MoOF2 (I4/m) / r2SCAN+U / avg. Bader vol. (Mo) 11.2 Å3 / avg. Bader vol. (O) 16.5 Å3 / avg. Bader vol. (F) 14.7 Å3
NbI3 (C2/c) / r2SCAN+rVV10 / avg. Bader vol. (Nb) 15.8 Å3 / avg. Bader vol. (I) 43.2 Å3
Sr4ZnSn (P-1) / r²SCAN / avg. Bader vol. (Sr) 29.6 Å3 / avg. Bader vol. (Zn) 50.1 Å3 / avg. Bader vol. (Sn) 70.8 Å3
La3GaO (C2/m) / r2SCAN+rVV10 / avg. Bader vol. (La) 33.1 Å3 / avg. Bader vol. (Ga) 30.8 Å3 / avg. Bader vol. (O) 15.1 Å3
BiU2O2 (I4/mmm) / r²SCAN / avg. Bader vol. (Bi) 37.4 Å3 / avg. Bader vol. (U) 20.4 Å3 / avg. Bader vol. (O) 12.0 Å3
KCr4VSe8 (P-1) / r²SCAN / avg. Bader vol. (K) 23.1 Å3 / avg. Bader vol. (Cr) 10.8 Å3 / avg. Bader vol. (V) 10.3 Å3 / avg. Bader vol. (Se) 28.8 Å3
Fe3(AsO4)2(O2)4 (P-1) / r2SCAN+U / avg. Bader vol. (Fe) 8.3 Å3 / avg. Bader vol. (As) 7.6 Å3 / avg. Bader vol. (O) 13.5 Å3
La5GaGe2 (I4/mcm) / r²SCAN / avg. Bader vol. (La) 27.6 Å3 / avg. Bader vol. (Ga) 36.0 Å3 / avg. Bader vol. (Ge) 30.5 Å3
Ta2VPd9 (P4/mmm) / r²SCAN / avg. Bader vol. (Ta) 13.0 Å3 / avg. Bader vol. (V) 10.9 Å3 / avg. Bader vol. (Pd) 16.1 Å3
Cr2NiPd8 (C2/m) / r²SCAN / avg. Bader vol. (Cr) 10.7 Å3 / avg. Bader vol. (Ni) 11.4 Å3 / avg. Bader vol. (Pd) 15.8 Å3
C12H22CoN4O6 (P-1) / r2SCAN+rVV10 / avg. Bader vol. (N) 12.0 Å3 / avg. Bader vol. (H) 5.2 Å3 / avg. Bader vol. (Co) 9.4 Å3 / avg. Bader vol. (C) 8.8 Å3 / avg. Bader vol. (O) 15.8 Å3
Rb3Ag2CuCl8 (C2/m) / r2SCAN+U+rVV10 / avg. Bader vol. (Rb) 27.9 Å3 / avg. Bader vol. (Ag) 22.4 Å3 / avg. Bader vol. (Cu) 11.0 Å3 / avg. Bader vol. (Cl) 30.8 Å3
Ni7IrPt4 (P-3m1) / r²SCAN / avg. Bader vol. (Ni) 10.8 Å3 / avg. Bader vol. (Ir) 15.2 Å3 / avg. Bader vol. (Pt) 15.8 Å3
SrLa2Rh (P6_3/mmc) / r²SCAN / avg. Bader vol. (Sr) 48.8 Å3 / avg. Bader vol. (La) 36.9 Å3 / avg. Bader vol. (Rh) 32.9 Å3
CsTlIrF6 (P312) / r²SCAN / avg. Bader vol. (Cs) 38.8 Å3 / avg. Bader vol. (Tl) 32.1 Å3 / avg. Bader vol. (Ir) 12.4 Å3 / avg. Bader vol. (F) 16.9 Å3
CoNi12Sb3 (P4/mmm) / r²SCAN / avg. Bader vol. (Co) 10.6 Å3 / avg. Bader vol. (Ni) 11.2 Å3 / avg. Bader vol. (Sb) 16.1 Å3
K6Co3Cl14 (P1) / r2SCAN+U+rVV10 / avg. Bader vol. (K) 20.7 Å3 / avg. Bader vol. (Co) 11.1 Å3 / avg. Bader vol. (Cl) 33.0 Å3
Ir2ZrIn (I4/mmm) / r²SCAN / avg. Bader vol. (Zr) 12.1 Å3
Co2NiPd8 (C2/m) / r²SCAN / avg. Bader vol. (Co) 10.9 Å3 / avg. Bader vol. (Ni) 11.2 Å3 / avg. Bader vol. (Pd) 15.2 Å3
Ca2FeMoO6 (P21/c) / r2SCAN+U / avg. Bader vol. (Ca) 11.3 Å3 / avg. Bader vol. (Fe) 7.5 Å3 / avg. Bader vol. (Mo) 9.1 Å3 / avg. Bader vol. (O) 12.7 Å3
Hg2IrF8 (C2/m) / r²SCAN / avg. Bader vol. (Hg) 17.2 Å3 / avg. Bader vol. (Ir) 12.3 Å3 / avg. Bader vol. (F) 13.6 Å3
VRh4Zn2Ge (P4/mmm) / r²SCAN / avg. Bader vol. (V) 9.5 Å3 / avg. Bader vol. (Rh) 16.3 Å3 / avg. Bader vol. (Zn) 10.4 Å3 / avg. Bader vol. (Ge) 12.3 Å3
Zr5TiNi6 (C2/m) / r²SCAN / avg. Bader vol. (Zr) 14.7 Å3 / avg. Bader vol. (Ti) 9.7 Å3 / avg. Bader vol. (Ni) 18.2 Å3
Ba6Ga2Sb (Immm) / r²SCAN / avg. Bader vol. (Ba) 39.0 Å3 / avg. Bader vol. (Ga) 43.2 Å3 / avg. Bader vol. (Sb) 66.1 Å3
CaNiN (P4/mmm) / r²SCAN / avg. Bader vol. (Ca) 12.8 Å3 / avg. Bader vol. (Ni) 18.2 Å3 / avg. Bader vol. (N) 13.6 Å3